Computed values

Q: What does HSE06 give for the Ni-Ag-Ir compound NiAgIr6 [P4/mmm]?
A: The transverse speed of sound in a polycrystal is 2.524 km/s and the elastic Debye temperature is 348.1 K.

Q: What does PET-MAD-S 1.6 (machine-learned potential) give for the magnesium copper gallium selenide Mg2CuGaSe4 [Aem2]?
A: The transverse speed of sound in a polycrystal is 2.272 km/s and the elastic Debye temperature is 262.3 K.

Task: estimate the PBEsol result for caesium lead triiodide [Cmcm].
Answer: transverse speed of sound in a polycrystal 1.090 km/s and elastic Debye temperature 102.6 K

Q: What does PET-OMat-S+D3(BJ) (machine-learned potential) give for the potassium rubidium lithium telluride KRb3Li4Te4 [P-1]?
A: The transverse speed of sound in a polycrystal is 1.796 km/s and the elastic Debye temperature is 190.7 K.